{"compound": "ScGaAlN₃", "space_group": "I4mm", "system": "cell parameters taken from ScInAlN₃", "method": "mBJ", "calculated energy gap [eV]": 1.85}
{"compound": "BaCaTi₂O₆", "space_group": "P4/mmm", "method": "WC", "calculated energy gap [eV]": 1.87}
{"compound": "IrNi₂CuAl₂", "space_group": "P4̄m2", "system": "cell parameters taken from IrPt₂CuAl₂", "method": "GGA-PBEsol", "calculated energy gap [eV]": 0.00}
{"compound": "ZrMoS4", "space_group": "P-6m2", "system": "-1.5% uniaxial strain along [11-20]", "method": "GFN1-xTB (tight binding)", "calculated energy gap [eV]": 0.41}